B2GP-PLYP-D3(BJ)//ωB97X-D3(BJ) gives gaseous V(SMe)4⁻ (triplet, anion of: tetrakis(methanethiolato)vanadium) (remark: the singlet is spin-contaminated, so the true gap is probably about twice this) an electronic energy of the singlet relative to the triplet of 0.49 eV.

ωB97M-V//ωB97X-D3(BJ) predicts that gaseous MoCl5(py)⁻ (triplet, anion of: pentachloro(pyridine)molybdenum) (remark: the singlet is spin-contaminated, so the true gap is probably about twice this) has an electronic energy of the singlet relative to the triplet of 0.36 eV.

ωB97M-V//ωB97X-D3(BJ) predicts that gaseous CoH(cod) (name: (1,5-cyclooctadiene)hydridocobalt) (remark: the singlet is spin-contaminated, so the true gap may differ much; a ground state's spin is unsure) has an electronic energy of the singlet relative to the triplet of 0.51 eV.

ωB97M-V//ωB97X-D3(BJ) predicts that gaseous Cu(OH)(iPr-amd)⁺ (triplet, cation of: (N,N'-diisopropylacetamidinato)(hydroxo)copper) (remark: the singlet is spin-contaminated, so the true gap is probably about twice this) has an electronic energy of the singlet relative to the triplet of 0.08 eV.